monoclinic NiCu (C2/m, no. 12), (001) surface, 8.5 Å thick film by vdW-DF-cx → calculated E_g 0.00 eV
tetragonal Zr₄AgZn (P4/mmm, no. 123), (101) surface, 9.4 Å thick film by DFT (r2SCAN) → calculated E_g 0.00 eV
cubic Ba₂HoNbO₆ (barium holmium niobate) (Fm3̄m, no. 225), (110) surface, 8.9 Å thick film by hybrid DFT (HSE06) → calculated E_g 2.97 eV
orthorhombic Ca₂MgO₃ (Immm, no. 71), (001) surface, 19.5 Å thick film by GW (G0W0 from PBEsol) (remark: doubtful) → calculated E_g 3.67 eV
monoclinic Pd₂Au₅Hg₂ (C2/m, no. 12) by DFT-LDA → calculated E_g 0.00 eV
HfZr2TiN4 (P3m1) by rev-vdW-DF2 → calculated E_g 0.00 eV
trigonal SrMgCu₂Zn₂ (P3̄m1, no. 164) by hybrid DFT (HSE06) → calculated E_g 0.00 eV
monoclinic Ni₃Ge₄ (C2/m, no. 12), (001) surface, 4.7 Å thick film by DFT (PBEsol) → calculated E_g 0.00 eV
orthorhombic Pd₄Au₃ (Immm, no. 71), (010) surface, 9.9 Å thick film by BEEF-vdW → calculated E_g 0.00 eV
hexagonal Ba₆Zn₆Ge₃Sn₂Si (P6̄2m, no. 189) by SOGGA → calculated E_g 0.00 eV
YScPd2, (110) film, about 7 Å thick, with Pt for the outermost Pd by DFT (PBEsol) → calculated E_g 0.00 eV
monoclinic AgTeSe₄ (P2/c, no. 13), (110) surface, 7.9 Å thick film by DFT (r2SCAN) → calculated E_g 0.00 eV
tetragonal MgAgCu₂ (I4/mmm, no. 139), (100) surface, 7.7 Å thick film by DFT (PBEsol) → calculated E_g 0.00 eV
LiSn3BiTe5, (11-20) film, about 9 Å thick (on the ordered crystal's own axes), with Pb for the outermost Sn by HSE03 → calculated E_g 0.74 eV
monoclinic ordered Ga₀.₂₅In₀.₇₅Sb₀.₅P₀.₂₅As₀.₂₅ (Pm, no. 6) by hybrid DFT (HSE06) → calculated E_g 0.16 eV
tetragonal ZrCd (P4/nmm, no. 129) by DFT (r2SCAN) → calculated E_g 0.00 eV
CoPtCuAl5 (P4mm), (110) surface, 10.0 Å film by hybrid DFT (HSE06) → calculated E_g 0.00 eV
tetragonal MgTi₂Pt₂ (P4/mbm, no. 127) by hybrid DFT (HSE06) → calculated E_g 0.00 eV
CaScInO4 (Cmc21) by PBE0-1/3 → calculated E_g 6.63 eV
Ba2CuZn (R3m), (11-20) surface, 4.5 Å film by vdW-DF → calculated E_g 0.00 eV
hexagonal La₆GaSb₂ (P6̄2m, no. 189) by hybrid DFT (HSE06) → calculated E_g 0.00 eV
monoclinic ordered TiIrSi₀.₂₅Ge₀.₇₅ (Pm, no. 6) by hybrid DFT (HSE06) → calculated E_g 0.00 eV
orthorhombic MgZn₂Se₂Te (Imm2, no. 44), (100) surface, 4.1 Å thick film by DFT-LDA → calculated E_g 2.89 eV
MnNi2Zn (I4/mmm) by hybrid DFT (HSE06) → calculated E_g 0.00 eV